Calculated properties

SnGaAlI6 (R3), uniaxially strained by -0.5% along [1-100]
functional: HSE06+D3(BJ)
lowest optical phonon at the zone centre (negative if imaginary): 24.66 cm⁻¹

Sn2Al3CoSc3 (P-62m), constrained to the Sc3CoAl3Ge2 lattice
functional: GAM
density of states within about 0.2 eV of the Fermi level: 0.387 states/eV per atom

TiZrSe2Te2 (P3m1), uniaxially strained by +0.5% along [11-20]
functional: r2SCAN+D3(BJ)
lattice constant a: 3.776 Å
lattice constant c: 12.87 Å
density: 5.753 g/cm³
mean distance to the nearest neighbour: 2.687 Å
shortest distance from Te to its first shell of neighbours: 2.806 Å
longest distance from Te to its first shell of neighbours: 2.895 Å

KCs2I3 (P-3m1)
functional: PBEsol
static permittivity: 5.6

SnPt2HfCa (I-4m2)
functional: rev-vdW-DF2
remark: without LO-TO splitting
top optical phonon: 185 cm⁻¹

Zn2SeTe (Pmm2)
functional: r²SCAN
density: 5.477 g/cm³
mean distance to the nearest neighbour: 2.531 Å
lattice constant a: 4.176 Å
lattice constant b: 4.176 Å
lattice constant c: 17.59 Å
mean distance from the Zn site to its 4 nearest neighbours: 2.553 Å

NbOI2 (C2/m)
functional: rVV10
remark: doubtful
mean electron mass: 0.52 electron masses

Ge2Bi2Se5 (R3m)
functional: HSEsol
calculated band gap: 0.22 eV